DFT results

compound; system; theory; remark; result
hcp Ru(0001) capped with MnP-type PdSi(010); bottom layer named first, 16:3 surface-cell coincidence, residual strain ≤ 1.6%, close-packed rows at 9° to those of the preceding crystal; r2SCAN + Landauer transport; "this method missed its lab check on sharp joins of pure metals; an idealized interface; may not be converged; a lower structure may exist"; "specific resistance 1.85 fΩ m²; mean electron reflection probability (incident from the lower Ru) 81.1 %; mean electron reflection probability (incident from the upper PdSi) 35.6 %; Landauer conductance per area 0.3157 ×10¹⁵ S/m²"
*SiHBr3 → *SiBr3 + *H on t-MoSi2(112) (tetragonal phase, Si-terminated); -; rev-vdW-DF2; -; "Si-H distance in the transition state (breaking bond) 1.57 Å; magnitude of the transition state's imaginary frequency (rigid slab) 107 cm-1; net Bader charge on the adsorbate in the transition state -0.29 e; zero-point correction to the forward barrier -0.07 eV"
wurtzite GaN containing 8.33 at.% scandium relative to total cations; (0001)-oriented film at -3% biaxial strain, single Ga44Sc4N48 special quasirandom structure; r2SCAN+rVV10; not checked against measurements; longitudinal sound speed along c at open circuit 8.35 km/s
0.463 at.% B-substituted Si (Fd-3m, impurity density 2.3×10²⁰ cm⁻³); periodic charge-neutral doping, pristine r2SCAN lattice constants, SOC not included; TASK on r2SCAN geometries; not checked against measurements; calculated band gap of the undoped host 1.024 eV
Si0.5Ge0.5(100), with OH on each dimer's Si and H on its Ge, on alternate sides of the row; "surface Si atom (bonded to O and 2 Ge, and to O of the adsorbate; 1.2 Å below the adsorbate-free surface's top heavy atom) beside reacted O3 (split into 3 × O (on Si)), coverage 0.82 per nm²"; r2SCAN+rVV10; "one random arrangement of the alloy; other products may be lower"; "bond length Si-O 1.64 Å; shortest bond length Si-Ge 2.39 Å; longest bond length Si-Ge 2.44 Å; bond length Si-O (to the adsorbate) 1.64 Å"
InGaZnO4 in the amorphous state; O atom (bonded to 1 In, 1 Ga and 2 Zn at 1.88 to 2.45 Å), quenched structure 3, no defects; LAK on r2SCAN geometries; "such values missed their lab check; a learned potential made the glass"; quadrupole coupling C_Q of ¹⁷O 1.74 MHz
RhHCl2(ads) → RhCl2(ads) + H(ads) on the Rh(111) surface; -; r2SCAN+rVV10//rev-vdW-DF2; "the same calculation in rev-vdW-DF2 missed its lab check; the slab's lower magnetic state isn't used"; activation barrier from the adsorbed reactant 0.02 eV
gas-phase reaction Zr(GeH3)(NMe2)3 → Zr(NMe2)3 + GeH3; -; a collision-limit estimate on CCSD(T)//PBE0-D3(BJ); not checked against measurements; "log10 of an upper bound on the high-pressure rate constant in s⁻¹ (200 °C) -13.4; log10 of an upper bound on the high-pressure rate constant in s⁻¹ (300 °C) -7.9; log10 of an upper bound on the high-pressure rate constant in s⁻¹ (400 °C) -4.0"